reaction Al(MeCp)Cl* → AlCl* + (MeCp)* on Al-terminated D023-ZrAl3(110) by RPBE//rev-vdW-DF2 (remark: this method puts whole depositions too far uphill) → ΔE_r (each adsorbed species calculated separately) 0.06 eV
the reaction SiH3CH3* → CH3* + SiH3* on Si-terminated tetragonal MoSi2(112) precovered with 12.1 O per nm², 1.24 nm² cell by RPBE//rev-vdW-DF2 (remark: not checked against measurements; the surface itself rearranges; the layer rearranges into a higher form than its reference, and a lower one may exist; the layer has a lower arrangement that the search missed; may include a further rebuilding of the surface) → ΔE_r (each adsorbed species calculated separately) -0.23 eV